With r2SCAN, we obtain for an In atom (bonded to 5 O and 1 H; to 6 O without the defect; 2.05 Å from the defect) at an O vacancy with one H 2.5 Å away (charge -1; as H on metal; the missing O was bonded to 2 In, 1 Ga and 1 Zn; the metals nearest to the vacant site are In at 1.6 Å, Ga at 1.7 Å, Zn at 2.3 Å, In at 2.6 Å and In at 3.5 Å) in amorphous In-Ga-Zn oxide (In:Ga:Zn = 2:3:1) (remark: such values missed their lab check, which had only other elements; a learned potential made the glass; metals trap two of the electrons, and in HSE06 such forms are almost never as stable as charge +1) an indium-115 quadrupolar coupling C_Q of -243 MHz and an asymmetry parameter of the nuclear quadrupole interaction of 0.38.
Calculations on an In atom (bonded to 6 O; to 5 O without the defect; 3.71 Å from the defect) at an O vacancy with one H 3.4 Å away (charge -1; as H on metal; the missing O was bonded to 3 In and 1 Zn; the metals nearest to the vacant site are In at 1.7 Å, In at 2.0 Å, In at 2.4 Å, In at 2.5 Å and Zn at 3.7 Å) in amorphous oxide of In and Zn in the atomic ratio 5:1 with HSE06 on r²SCAN geometries (remark: such values missed their lab check, which had only other elements; a learned potential made the glass; the structure isn't a minimum in HSE06; it may ionize in a larger cell; metals trap two of the electrons, and in HSE06 such forms are almost never as stable as charge +1) yield an indium-115 quadrupolar coupling C_Q of -352 MHz.
With HSE06 on r²SCAN geometries, we obtain for an In atom (bonded to 5 O; to 6 O without the defect; 2.12 Å from the defect) at an O vacancy (charge +2; the missing O was bonded to 4 In; nearest metals In at 2.1 Å, In at 2.2 Å, In at 2.2 Å, In at 2.2 Å and Ga at 3.4 Å) in amorphous oxide of In and Ga in the atomic ratio 1:1 (remark: such values missed their lab check, which had only other elements; a learned potential made the glass) an indium-115 quadrupolar coupling C_Q of -264 MHz.
Calculations on an In atom (bonded to 6 O at 2.10 to 2.36 Å) in amorphous InGaZnO_x (In/Ga/Zn molar ratio 2/1/1) (pristine structure from quench run 8) with LAK on r²SCAN geometries (remark: such values missed their lab check, which had only other elements; a learned potential made the glass) yield an indium-115 quadrupolar coupling C_Q of 133 MHz.
With r2SCAN, we obtain for an In atom (with a share of the trapped electrons; neighbours O at 2.07, 2.12, 2.21 and 2.25 Å; nearest metal Zn at 2.87 Å; 2.32 Å from the defect) at an O vacancy holding one H (charge -1; as H on metal; the missing O was bonded to 3 In and 1 Zn; nearest metals In at 2.2 Å, In at 2.2 Å, Zn at 2.3 Å, In at 2.3 Å and In at 3.1 Å) in amorphous oxide of In and Zn in the atomic ratio 1:2 (remark: such values missed their lab check, which had only other elements; a learned potential made the glass; it may ionize in a larger cell; metals trap two of the electrons, and in HSE06 such forms are almost never as stable as charge +1) an indium-115 quadrupolar coupling C_Q of -204 MHz and an asymmetry parameter of the nuclear quadrupole interaction of 0.69.
Calculations on an In atom (bonded to 6 O at 2.11 to 2.30 Å) in amorphous In-Ga-Zn oxide (In:Ga:Zn = 3:1:1) (defect-free, quenched sample 7) with r²SCAN with semicore states (remark: such values missed their lab check, which had only other elements; a learned potential made the glass) yield an indium-115 quadrupolar coupling C_Q of 197 MHz.
Calculations on an In atom (bonded to 5 O and 1 H; to 5 O without the defect; 1.82 Å from the defect) at interstitial H (charge -1; as H on metal; nearest metals In at 1.8 Å, In at 1.8 Å, In at 3.2 Å, In at 3.5 Å and In at 3.6 Å) in amorphous oxide of In and Zn in the atomic ratio 2:1 with HSE06 on r²SCAN geometries (remark: such values missed their lab check, which had only other elements; a learned potential made the glass; usually not the lowest form at this charge; includes a lasting rearrangement of the glass) yield an indium-115 quadrupolar coupling C_Q of 199 MHz.
Calculations on an In atom (with a share of the trapped electrons; neighbours O at 2.08, 2.12, 2.19, 2.20 and 2.34 Å; nearest metal Ga at 3.07 Å; 2.19 Å from the defect) at an O vacancy with one H 4.4 Å away (charge -1; as H on metal; the missing O was bonded to 3 In; the metals nearest to the vacant site are In at 1.5 Å, In at 2.2 Å, Ga at 2.5 Å, In at 2.7 Å and In at 3.5 Å) in amorphous In-Ga-Zn oxide (In:Ga:Zn = 3:1:2) with r2SCAN (remark: such values missed their lab check, which had only other elements; a learned potential made the glass; it may ionize in a larger cell; metals trap two of the electrons, and in HSE06 such forms are almost never as stable as charge +1; includes a lasting rearrangement of the glass) yield an indium-115 quadrupolar coupling C_Q of -282 MHz and an asymmetry parameter of the nuclear quadrupole interaction of 0.42.